{"compound": "low-density a-InGaZnO4 (ρ = 5.53 g/cm³)", "system": "H atom (neighbours Zn at 1.62 Å (which has 3 O), Zn at 1.69 Å (3 O); nearest O at 2.75 and 2.84 Å) at an O vacancy holding one H (charge 0; as H on metal; the missing O was bonded to 1 In and 2 Zn; nearest metals Zn at 1.3 Å, Zn at 2.1 Å, In at 2.1 Å, Ga at 3.1 Å and Zn at 3.7 Å)", "method": "HSE06 on r2SCAN geometries", "remark": "not checked against measurements; a learned potential made the glass; it may ionize in a larger cell; this form is never the stable one in HSE06", "¹H isotropic hyperfine parameter a [MHz]": 90, "smallest-magnitude eigenvalue of the ¹H hyperfine matrix [MHz]": 87.0, "principal ¹H hyperfine coupling constant of intermediate magnitude [MHz]": 88.0, "¹H hyperfine coupling tensor principal component (largest in magnitude) [MHz]": 95.0}
{"compound": "amorphous In-Ga-Zn oxide (In:Ga:Zn = 2:2:1)", "system": "In atom (bonded to 6 O; 3.43 Å from the defect) at interstitial H (charge +1; as a hydroxyl; nearest metals In at 2.6 Å, Ga at 2.6 Å, In at 2.7 Å, Ga at 2.7 Å and Ga at 3.0 Å)", "method": "HSE06 on r2SCAN geometries", "remark": "such values missed their lab check, which had only other elements; a learned potential made the glass", "C_Q(¹¹⁵In) [MHz]": -147}
{"compound": "threefold-coordinated Ge atom bonded to two Ge and one O, close to the GeO2/Ge(001) interface", "system": "Ge side of interface 1, d = 0.8 Å", "method": "HISS", "remark": "one site in one model; the same calculation in HSE06 failed its lab check on Si and SiC", "trap energy ET − EV for the +1/0 transition, referenced to the Ge valence band [eV]": 0.07, "trap energy ET − EV for the 0/-1 transition, referenced to the Ge valence band [eV]": 0.52}
{"compound": "freestanding (-111)-oriented monoclinic ZrO2 (P21/c) thin film with a thickness of 5 cation layers", "system": "clean surface, 2×1 supercell", "method": "one-shot HSE06 on r2SCAN+rVV10 orbitals and geometries", "remark": "not checked against measurements; the k-mesh can miss a band edge", "depth of the bulk conduction band minimum below the mean vacuum level of the two faces [eV]": 2.58}
{"compound": "gaseous Ru(CO)3(tBu-dad)", "system": "name: tricarbonyl(1,4-di-tert-butyl-1,4-diazabutadiene)ruthenium", "method": "ωB97X-D3(BJ)", "bond angle ∠(N–Ru–N) [deg]": 79}
{"compound": "gas-phase reaction MoCl5(NH3) → MoCl5 + NH3", "method": "a collision-limit estimate on PBE0-D3(BJ)", "remark": "not checked against measurements", "log10 of the upper-bound first-order rate constant (s⁻¹) in the high-pressure limit at 200 °C": 6.6, "log10 of the upper-bound first-order rate constant (s⁻¹) in the high-pressure limit at 300 °C": 8.6, "log10 of the upper-bound first-order rate constant (s⁻¹) in the high-pressure limit at 400 °C": 10.0}
{"compound": "the reaction 2 Ni(tmeda)Cl2(g) + 4 SiHCl3(g) → Ni2Si(s) + 2 tmeda(g) + 3 SiCl4(g) + 4 HCl(g)", "system": "tmeda: tetramethylethylenediamine", "method": "optB88-vdW//rev-vdW-DF2", "remark": "this method missed its lab check, putting depositions too far uphill", "ΔE_rxn (electronic) [eV]": 0.29, "reaction free energy at 200 °C with each gas at 1 bar [eV]": -2.00, "reaction free energy at 300 °C with each gas at 1 bar [eV]": -2.41, "reaction free energy at 400 °C with each gas at 1 bar [eV]": -2.83}
{"compound": "Al3Hf in the amorphous state", "system": "melted and then quenched", "method": "LDA on PBEsol geometries", "remark": "a learned potential made the glass", "total DOS per atom at the Fermi energy [states/(eV atom)]": 0.48, "energy above the I4/mmm crystal [eV/atom]": 0.234}
{"compound": "single Cu atom on freestanding h-BN monolayer with a 21.8° tilt grain boundary of pentagon-heptagon (5-7) pairs containing N-N bonds", "system": "where the adatom comes to rest after approaching the upper face", "method": "r2SCAN+rVV10", "Bader charge of Cu [e]": 0.00, "atomic moment of copper by Hirshfeld analysis [μ_B]": 0.82, "total spin moment M_tot [μ_B]": 1, "shortest Cu-N distance [Å]": 2.08}
{"compound": "unsupported (101) nanosheet comprising 5 cationic layers of t-HfO2 (P42/nmc)", "system": "Miller indices referred to a 3.6 × 3.6 × 5.2 Å cell, 4 H2O adsorbed per 45 Å² surface cell on each side", "method": "r2SCAN+rVV10", "remark": "not checked against measurements; it may have no barrier to the lower form; some molecules are loosely bound and turn easily; sensitive to the arrangement of H; only metastable", "mean nearest-neighbor cation–anion distance in cation layer 1 from the face with higher E_vac [Å]": 2.119, "mean nearest-neighbor cation–anion distance in cation layer 2 from the face with higher E_vac [Å]": 2.119, "mean nearest-neighbor cation–anion distance in cation layer 3 from the face with higher E_vac [Å]": 2.137, "mean nearest-neighbor cation–anion distance in cation layer 4 from the face with higher E_vac [Å]": 2.121, "mean nearest-neighbor cation–anion distance in cation layer 5 from the face with higher E_vac [Å]": 2.120}
{"compound": "β-Si3N4", "space_group": "P63/m", "system": "Mg on Si's site, charge -2, atom: Si with 4 N at 1.65 to 1.75 Å, 2.9 Å from the defect", "method": "PBEsol ΔSCF on r2SCAN geometries", "remark": "such values missed their lab check; the frozen core may make Si's shifts 10 to 20% too large", "ΔBE(Si 2p) vs. defect-free bulk [eV]": -1.42}
{"compound": "Ru(0001)-(2×2) with 0.25 ML of O in hcp sites", "system": "Cl atom (bonded to Mo, and to Ru of the surface; one of 2 alike) of intact adsorbed MoCl5, at a coverage of 0.99/nm²", "method": "PBEsol ΔSCF on r2SCAN+rVV10 geometries", "remark": "its lab check passed, but had no case like this; at best metastable, as a reacted form is lower", "binding energy Eb of the chlorine 2p3/2 level with respect to the Fermi energy after calibration to one experimental line [eV]": 198.31}
{"compound": "hydroxylated α-Al2O3(0001) termination with 15.3 μ-OH/nm²", "system": "surface O atom (bonded to 2 Al, and to Si of the adsorbate; accepting an H bond from O; 0.2 Å above the adsorbate-free surface's top heavy atom) beside the adsorbed product of the step O-H* + Si(nPr)Cl3 → O-Si(nPr)Cl2* + HCl, at a coverage of 0.73/nm²", "method": "PBEsol ΔSCF on r2SCAN+rVV10 geometries", "remark": "its lab check passed, but had no case like this; the product may have lower forms", "O 1s XPS binding energy referred to the vacuum level of the surface before adsorption and calibrated to a single measured peak [eV]": 535.29, "XPS chemical shift of O 1s from the substrate component [eV]": 0.95}
{"compound": "transition state of the gas-phase silylation MoH2Cp2 + Si2H6 → MoH(SiH3)Cp2 + SiH4", "system": "on the singlet surface", "method": "ωB97X-D3(BJ)", "forming Si–H bond length [Å]": 2.23, "Si–H Mayer bond order (forming bond)": 0.18}
{"compound": "gaseous TeHCl⁺", "system": "doublet, cation of: chlorohydridotellurium", "method": "ωB97X-D3(BJ)", "harmonic vibrational frequency of mode 1 of 3 (ascending order) [cm^-1]": 461, "harmonic vibrational frequency of mode 2 of 3 (ascending order) [cm^-1]": 715, "harmonic vibrational frequency of mode 3 of 3 (ascending order) [cm^-1]": 2175}
{"compound": "intermediate in the aqueous cleavage of the Si-N bond of Si(NH2)3-N(SiH3)2 (a cluster model of silicon nitride) by F⁻", "system": "3 further explicit waters, etchant at 1 mol/L, associative path; at this point: adduct", "method": "B3LYP-D4/C-PCM", "d(Si–N) for the bond to the leaving group [Å]": 1.793, "internuclear separation R(Si–F) of the new bond [Å]": 1.809, "bond angle between the newly attached and departing groups [deg]": 87}
{"compound": "Al3Sc", "space_group": "Pm-3m", "system": "L12 structure, in shear on (111) along [11-2], other stresses relaxed", "method": "r²SCAN", "shear stress based on instantaneous area at a shear strain γ of 1.4% [GPa]": 1.17, "shear stress based on instantaneous area at a shear strain γ of 3.5% [GPa]": 2.80, "shear stress based on instantaneous area at a shear strain γ of 7% [GPa]": 5.02, "shear stress based on instantaneous area at a shear strain γ of 10.5% [GPa]": 6.36, "shear stress based on instantaneous area at a shear strain γ of 14% [GPa]": 6.66, "shear stress based on instantaneous area at a shear strain γ of 17.5% [GPa]": 7.09}
{"compound": "system of two uncharged Os atoms in free space", "system": "head-on approach along the lowest potential curve found, at the stated c.m. energy", "method": "scalar-relativistic CCSD(T)", "remark": "not checked against measurements; lacks spin-orbit coupling, which matters here", "classical turning point at 1 eV [Å]": 1.749, "classical turning point at 3 eV [Å]": 1.697, "classical turning point at 10 eV [Å]": 1.587, "classical turning point at 30 eV [Å]": 1.428, "classical turning point at 100 eV [Å]": 1.211}
{"compound": "Zr (zirconium)", "space_group": "P63/mmc", "system": "vacancy-mediated cobalt diffusion, on the Zr sublattice, in a pair with one Zr vacancy", "method": "PBEsol on r2SCAN geometries", "remark": "not checked against measurements", "solute–vacancy binding energy (positive = attractive) [eV]": 0.19}
{"compound": "Cu2O", "space_group": "Pn-3m", "system": "In migration by the interstitial mechanism, path: the lowest for long-range travel, charge +1", "method": "r²SCAN", "remark": "a rival form or path lies close; not checked against measurements", "minimum eigenvalue of ΔPij = Pij(saddle) − ⟨Pij(ground state)⟩, averaged over orientations, P being the elastic dipole tensor (positive for expansion) [eV]": -10.3, "middle eigenvalue of ΔP = P_saddle − ⟨P_ground state⟩, with ⟨ ⟩ the average over orientations (positive for lattice expansion) [eV]": -9.6, "largest principal value of the saddle-point elastic dipole tensor relative to the orientationally averaged ground-state dipole tensor (positive for lattice expansion) [eV]": -2.7}
{"compound": "H/Si(111) at a coverage of one H on every top-layer Si atom", "system": "etch step (*Si)3Si• + SF6(g) → (*Si)3SiF + SF5(g) (the dangling bond taking F from SF6), A_cell = 1.15 nm²", "method": "HSE06-D3(BJ)//r2SCAN+rVV10", "remark": "its k-points omit Γ, so the gap may be too wide", "theoretical energy gap Eg of the thin slab with its surface states prior to the reaction [eV]": 1.49, "vacuum-aligned HOMO level of the starting slab [eV]": -5.30, "energy of the lowest unoccupied state of the initial slab, referenced to vacuum [eV]": -3.80, "theoretical Eg of the thin slab at the TS, surface states included [eV]": 1.13, "theoretical Eg (thin slab with surface states, after the step, any gaseous product desorbed) [eV]": 1.84, "E_HOMO of the reacted slab (E_vac = 0, any gas product removed) [eV]": -5.50}
{"compound": "Rh(111) (clean surface)", "system": "Se atom (bonded to 2 H, and to Rh of the surface) of intact adsorbed H2Se, at a coverage of 1.01/nm²", "method": "r2SCAN+rVV10", "remark": "at best metastable, as a reacted form is lower", "bond distance R(Se–H) [Å]": 1.48, "adsorbate–surface Se–Rh bond length [Å]": 2.40, "height z (z = 0 at the top heavy atom of the adsorbate-free surface) [Å]": 2.5}
{"compound": "a-Y2O3/a-SiO2 heterojunction", "system": "at interface 1", "method": "TASK", "remark": "one small model of the interface; the same calculation in HSE06 missed its lab check", "ΔEV, EV(a-Y2O3) − EV(a-SiO2) [eV]": 1.49, "CBO, CBM of a-SiO2 minus CBM of a-Y2O3 [eV]": 1.48}
{"compound": "Mo(110)-(2×1) with 0.5 ML of O in threefold hollow sites", "system": "C atom (bonded to O and Mo; one of 5 alike) of intact adsorbed Mo(CO)6, at a coverage of 0.89/nm²", "method": "r2SCAN on r2SCAN+rVV10 geometries", "remark": "at best metastable, as a reacted form is lower", "ground-state partial charge on C from Bader analysis [e]": 0.96, "final-state partial charge on C from Bader analysis, including the charge of the core hole [e]": 0.34, "adsorbate Bader electron gain in the core-hole state (overstates charge transfer)": 0.82, "full span of initial-state C 1s XPS shifts within the set of like atoms (highest − lowest) [eV]": 0.43}
{"compound": "amorphous In-Ga-Zn oxide (In:Ga:Zn = 2:1:2)", "system": "O atom (bonded to 2 In and 2 Zn at 1.91 to 2.24 Å), defect-free, quenched sample 2", "method": "LAK on r2SCAN geometries", "remark": "such values missed their lab check; a learned potential made the glass", "¹⁷O quadrupolar coupling constant C_Q [MHz]": -2.45}
{"compound": "Ge–H bond rupture by F⁻(aq) in the Ge model cluster GeH(GeH3)2–H", "system": "no further explicit waters, etchant at 1 mol/L, direct path with no adduct", "method": "PBE0-D3(BJ)/SMD//B3LYP-D4", "remark": "this method missed its lab check; rough, as its top isn't a saddle; with so few waters the separated reactants lie too high, so the etchant seems too reactive; ωB97M-V's barriers for Ge and SiGe are far above those from measured etch rates", "Gibbs free energy of activation ΔG‡ at 25 °C for the greatest climb from the reactants or any previously reached minimum [kJ mol⁻¹]": 120.6, "log₁₀(k_TST/s⁻¹) per bond (25 °C, [etchant] = 1 M)": -8.3}
{"compound": "amorphous 3:1:2 indium-gallium-zinc oxide", "system": "O atom (of a hydroxyl; neighbours Zn at 2.01 Å (which has 6 O), In at 2.18 Å (5 O), In at 2.36 Å (6 O); H at 0.967 Å; 0.97 Å from the defect) at interstitial H (charge +1; as a hydroxyl; nearest metals Zn at 2.4 Å, In at 2.5 Å, Ga at 2.6 Å, Ga at 2.9 Å and In at 2.9 Å)", "method": "HSE06 on r2SCAN geometries", "remark": "such values missed their lab check; a learned potential made the glass; includes a lasting rearrangement of the glass", "¹⁷O quadrupolar coupling constant C_Q [MHz]": -6.34, "asymmetry parameter of the nuclear quadrupole interaction": 0.71}
{"compound": "bond-breaking step that turns adsorbed SiHCl2 into adsorbed SiCl2 plus hydrogen adatom on Si/Ti-terminated Ti5Si3(0001)", "method": "rev-vdW-DF2", "remark": "this method missed its lab check; the program warned about an electronic state", "transition-state energy relative to the adsorbed reactant [eV]": 0.27}
{"compound": "La2 Ni2 Zn1", "space_group": "Immm", "system": "crystal structure from r²SCAN, cell edges a, b, c in order of increasing length", "method": "r2SCAN+SOC", "Fermi velocity averaged over the Fermi surface [×10⁵ m/s]": 3.68}
{"compound": "amorphous indium zinc oxide with an atomic In:Zn ratio of 1:2", "system": "O atom (bonded to 1 In and 4 Zn; to 1 In and 3 Zn without the defect; 3.25 Å from the defect) at interstitial H (charge -1; as a hydroxyl; nearest metals Zn at 2.3 Å, Zn at 2.6 Å, Zn at 2.6 Å, Zn at 2.6 Å and Zn at 2.7 Å)", "method": "r²SCAN", "remark": "such values missed their lab check; a learned potential made the glass; it may ionize in a larger cell; metals trap two of the electrons, and in HSE06 such forms are almost never as stable as charge +1; the sign means little, as η is near 1", "¹⁷O quadrupolar coupling constant C_Q [MHz]": 2.21, "asymmetry parameter of the nuclear quadrupole interaction": 0.98}
{"compound": "gas-phase oxygen transfer Ru(dmbd)(CO)2 + N2O → RuO(dmbd)(CO)2 + N2", "system": "dmbd: 2,3-dimethylbutadiene", "method": "PBE0-D3(BJ)//ωB97X-D3(BJ)", "remark": "the same calculation in ωB97M-V missed its lab check on transition metals' reaction enthalpies", "ΔrH(298 K) [kJ mol⁻¹]": -67.4}
{"compound": "exchange reaction WF6(g) + AlH(CH3)2(g) → WHF5(g) + Al(CH3)2F(g)", "method": "ωB97M-V//ωB97X-D3(BJ)", "remark": "not checked against measurements", "ΔrH(298 K) [kJ mol⁻¹]": -26.3, "Gibbs free energy of reaction at 100 °C and 1 bar [kJ mol⁻¹]": -40.9, "Gibbs free energy of reaction at 200 °C and 1 bar [kJ mol⁻¹]": -44.3, "Gibbs free energy of reaction at 300 °C and 1 bar [kJ mol⁻¹]": -47.5, "Gibbs free energy of reaction at 400 °C and 1 bar [kJ mol⁻¹]": -50.6}